[PBE+D3] InTe, sheet: ionization energy = 5.5 eV
[PBEsol] KTlPb2I6 (Amm2), (1,1) superlattice (remark: doubtful): direction-averaged hole mass m_h (harmonic mean) = 0.600 m₀
[PBE] rock-salt NaCl (Fm-3m) (remark: doubtful: it includes the strain energy of another functional's geometry): ΔH_f = -2.1 eV/atom; vs lab value: formation enthalpy -410.9 kJ/mol (rock salt (B1), 298 K)
[HSE06] Bi2Te2Se, sheet, two layers, parallel, Te over Te: calculated energy gap = 1.1 eV